r2SCAN predicts that O interstitial near the amorphous HfO2/amorphous InGaZnO4 interface (1.6 Å into the amorphous InGaZnO4 from interface 1, bonded to 1 In + 1 O + 1 Zn at charge 0, bonded to 1 Hf + 1 In + 1 Zn at charge -2) (remark: one site in one model; shallow levels aren't counted; includes a wider rearrangement of the stack) has a stable charge with the Fermi level at the VBM of amorphous InGaZnO4 of 0.00 e and a stable charge with the Fermi level at the CBM of amorphous InGaZnO4 of -2 e. r2SCAN predicts that N on O's site near the interface of amorphous Al2O3 on amorphous InGaZnO4 (2.7 Å into the amorphous Al2O3 from interface 1) (remark: one site in one model; shallow levels aren't counted; includes a wider rearrangement of the stack; a more oxidized form may be more stable; its depth differs with its charge) has a stable charge with the Fermi level at the VBM of amorphous InGaZnO4 of 5 e and a stable charge with the Fermi level at the CBM of amorphous InGaZnO4 of -1 e. HSE06 predicts that N interstitial near the amorphous SiO2/amorphous InGaZnO4 interface (1.8 Å into the amorphous InGaZnO4 from interface 2, bonded to 1 Ga + 2 O at charge +3, bonded to 1 In + 1 O + 1 Si + 1 Zn at charge -1) (remark: one site in one model; shallow levels aren't counted; a more oxidized form may be more stable) has a stable charge with the Fermi level at the VBM of amorphous InGaZnO4 of 3 e and a stable charge with the Fermi level at the CBM of amorphous InGaZnO4 of 0.00 e.